Simulation summary

When the reaction O-Si(SiCl3)Cl2* + H2O → O-Si(SiCl3)Cl(OH)* + HCl (co-reactant's ligand exchange; following O-H* + Si2Cl6 → O-Si(SiCl3)Cl2* + HCl; the grafted Si is bonded to one O of the surface; SiCl3 = trichlorosilyl) on amorphous InGaZnO$_{4}$ with an areal OH density of 6.9 groups/nm² (in-plane supercell area 1.16 nm²) is calculated with rev-vdW-DF2//r²SCAN+rVV10 (remark: r2SCAN+rVV10 missed its lab check on barriers; one patch of a glass that a learned potential made), the forward barrier from an intermediate state is 0.86 eV, the energy of the transition state above the separated reactants is 0.03 eV, the barrier for the back reaction out of an intermediate is 0.65 eV and the max(E$_{j}$ − E$_{i}$) over all states i and later states j of the reaction path, including the desorbed state is 0.86 eV.

We ran HSE06-D3(BJ)//r²SCAN+rVV10 with a ωB97M-V cluster correction on the reaction Si2Cl6(g) + H* → SiCl3* + SiHCl3(g) (exchange with a surface group; the two bonds swap partners) at a surface Ge atom next to Si on 2×1-reconstructed silicon (001) surface passivated with hydrogen (A$_{cell}$ = 2.36 nm²) (remark: not checked against measurements; a lower path may exist) and found that its activation energy from the adsorbed state is 2.77 eV, its ΔE$_{TS}$ (vs. separated reactants) is 2.12 eV, its reverse energy barrier from the product state before desorption is 3.34 eV and its overall barrier E$_{b}$ (biggest climb from any state to a downstream state, up to and including desorption) is 2.77 eV.

We ran r²SCAN+rVV10 on the reaction Ru(tmm)(CO)3 → Ru(tmm)(CO)2* + CO (Ru(tmm)(CO)3 = tricarbonyl(trimethylenemethane)ruthenium) on amorphous SiO$_{2}$ with Si-bound CH$_{3}$ groups at an areal density of 4.1 nm⁻² (in-plane cell area 1.45 nm²) (remark: this method missed its lab check on barriers; may include the release of crowding strain; one patch of a glass that a learned potential made; the saddle may be that of another motion; the slab may have a lower form) and found that its activation barrier from the adsorbed state is 1.92 eV and its saddle-point energy relative to the isolated reactants is 1.38 eV.

When the reaction Si-O + NH3 → Si-NH2 + H-O of one molecule with one Si-O bond in fluorosilicate glass (SiOF) with 7% F (modelled as Si36F8O68) (at one 1.62 Å bond picked as typical, with the attacked Si bonded to 4 O, and the leaving O to 2 Si at an angle of 142° to the bond) is calculated with rev-vdW-DF2 on r²SCAN+rVV10 geometries (remark: barely checked against measurements; the glass is a bond-switching model; other bonds change too; probably about 0.2 eV too low, to judge by coupled cluster on molecules; includes the molecule's move from another atom, where it may react more easily), the activation energy E$_{a}$ from the lowest-energy pre-reaction state at the bond is 1.63 eV.

When the reaction H* + H* → H2(g) (recombinative desorption; both atoms leave one Si atom) with both atoms from the first of two neighbouring top atoms that aren't dimerised (SiH-H and SiH-H) on H/Si(001)-(2×1) with ε∥ = +1.5% (in-plane supercell area 2.44 nm²) is calculated with ωB97M-V//r²SCAN+rVV10 (remark: r2SCAN+rVV10 missed its lab check on barriers), the barrier height is 2.01 eV and the energy barrier of the reverse surface reaction, from adsorbed products is -0.03 eV.

We ran r²SCAN+rVV10 on the reaction N-SiH2I* + N → N-SiHI* + NH (hydrogen abstraction by a radical; following N-H* + SiH2I2 → N-SiH2I* + HI; the grafted Si is bonded to one NH of the surface) on (0001) face of β-Si$_{3}$N$_{4}$ bearing 6.0 NH$_{2}$ and 6.0 NH per 100 Å² (A$_{cell}$ = 1.50 nm²) (remark: not checked against measurements) and found that its activation energy from the adsorbed state is 0.36 eV, its ΔE$_{TS}$ (vs. separated reactants) is 0.25 eV, its reverse energy barrier from the product state before desorption is 0.25 eV and its overall barrier E$_{b}$ (biggest climb from any state to a downstream state, up to and including desorption) is 0.36 eV.

When the reaction MoCl5 → MoCl5* (between the inhibitors) at a full inhibitor layer of acetic acid (bound by AcOH → C2H3O2* + ½ H2; 6.7 per nm²), less one molecule per cell, on bare Cu(111) (1.48 nm² cell) is calculated with rev-vdW-DF2//r²SCAN+rVV10 (remark: not checked against measurements; the adsorbed precursor is ionized, so this holds only at about one per cell; the inhibitors move aside, over an unknown barrier; the top may be a constrained point on the way into the layer), the activation barrier from the adsorbed state is 0.63 eV.

When the etch step (*C)3Si(OH) + H2O(g) + H2O(g) → (*C)2Si(OH)2 + *CH + H2O(g) (H2O breaking the Si-C back bond, with a second H2O as the proton's relay) on OH/4H-SiC(0001) (1 OH per surface Si site) (A$_{cell}$ = 0.98 nm²) is calculated with HSE06-D3(BJ)//r²SCAN+rVV10 (remark: r2SCAN+rVV10 missed its lab check on barriers; a higher saddle may lie on the way; on the hexagonally stacked one of this polytype's two terraces; the saddle covers only a later part of the step), the activation energy from the adsorbed state is 4.86 eV and the ΔE$_{TS}$ vs. isolated reactants is 3.88 eV.

When the etch step *WI + *I → WI2(g) (the W is an adatom, and takes I from the terrace) on W(110) with 3.5 I/nm² on the terrace (1.13 nm² slab cell) is calculated with r²SCAN+rVV10 (remark: not checked against measurements; another form of the site takes a further ligand with no barrier), the activation energy barrier is 0.21 eV and the transition-state energy relative to the adsorbed products is 0.19 eV.

We ran HSE06-D3(BJ)//r²SCAN+rVV10 on the etch step *Al + *OH + HF(g) → *Al-F + H2O(g) (HF turning OH into H2O; once the site has reacted with 1 HF) on clean α-Al$_{2}$O$_{3}$(0001) surface (1.37 nm² slab cell) (remark: not checked against measurements; a barrierless path may exist; a higher saddle may lie on the way; a lower path may exist; a surface atom is also pulled from its site; the saddle covers only a later part of the step) and found that its activation energy from the adsorbed state is 1.95 eV and its ΔE$_{TS}$ (relative to the separated reactants) is 1.32 eV.

We ran rev-vdW-DF2//r²SCAN+rVV10 on the reaction RuCp2 → C10H9Ru* + H* (by C-H scission, with the H going to the surface's N; RuCp2 = bis(cyclopentadienyl)ruthenium) on bare (100) face of TiN (in-plane cell area 1.16 nm²) (remark: r2SCAN+rVV10 missed its lab check on barriers) and found that its activation barrier from the adsorbed state is 1.03 eV and its saddle-point energy relative to the isolated reactants is 0.42 eV.

We ran r²SCAN+rVV10 on the etch step HCl(g) → Cl (on 1 Al) + H (on 1 N) (HCl splitting its H-Cl bond, starting over Al and N) on bare AlN(10-10) (0.93 nm² cell) (remark: not checked against measurements; no saddle was found) and found that its activation barrier with respect to the path's initial configuration is 0.00 eV.

We ran HSE06-D3(BJ)//r²SCAN+rVV10 on the reaction H* + H* → H2(g) (recombinative desorption) at the two atoms of one dimer (Ge-H and Ge-H) on clean Ge(001)-(2×1) apart from the reaction site (in-plane supercell area 2.56 nm²) (remark: r2SCAN+rVV10 missed its lab check on barriers; a higher saddle may lie on the way; other bonds change too; the surface rearranged as it relaxed) and found that its barrier height is 1.98 eV and its energy barrier of the reverse surface reaction, from adsorbed products is 0.88 eV.

When the etch step *RuO3 + *Cl → RuO3Cl(g) (the Ru is an adatom, and takes Cl from the terrace) on Ru(0001) with 1.0 Cl/nm² on the terrace (1.01 nm² slab cell) is calculated with RPBE//r²SCAN+rVV10 (remark: not checked against measurements; a higher saddle may lie on the way; a lower path may exist; a structure isn't fully relaxed), the activation energy barrier is 1.22 eV.

We ran RPBE//r²SCAN+rVV10 on the reaction O-H* + Hf(NEtMe)4 → O-Hf(NEtMe)3* + HNEtMe (first ligand exchange) on hydroxylated HfO$_{2}$ (monoclinic) (-111), 2.3 terminal + 2.3 bridging OH/nm^2 (in-plane supercell area 1.31 nm²) (remark: r2SCAN+rVV10 missed its lab check on barriers; a lower path may exist) and found that its activation energy from the adsorbed state is 0.21 eV, its energy of the transition state above the separated reactants is 1.73 eV and its energy barrier of the reverse surface reaction, from adsorbed products is 0.86 eV.

We ran r²SCAN+rVV10 on the reaction C2H3O2* → C2H3O* + O* at a full inhibitor layer of acetic acid (bound by AcOH → C2H3O2* + ½ H2; 6.8 per nm²) on bare (0001) face of cobalt (in-plane cell area 1.47 nm²) (remark: this method missed its lab check on layers' densities and losses; other bonds change too) and found that its activation energy E$_{a}$ is 1.26 eV.

We ran r²SCAN on r²SCAN+rVV10 geometries on the reaction Si-O + H2O → Si-OH + H-O of one molecule with one Si-O bond in non-crystalline SiOₓ of composition x = 1.5 (Si$_{44}$O$_{66}$ cell) (bond with min. E$_{TS}$ among those tested) (remark: barely checked against measurements; the glass is a bond-switching model; probably about 0.2 eV too low, to judge by coupled cluster on molecules) and found that its activation energy E$_{a}$ from the lowest-energy pre-reaction state at the bond is 0.89 eV.